{"compound": "ordered CdTe0.75Se0.25", "space_group": "P6_3mc", "method": "r2SCAN+D4", "remark": "doubtful: it includes the strain energy of another functional's geometry", "formation energy [eV per atom]": -0.58}
{"compound": "BN", "system": "(110) film, about 8 Å thick", "method": "PBEsol", "electron affinity [eV]": 4.27}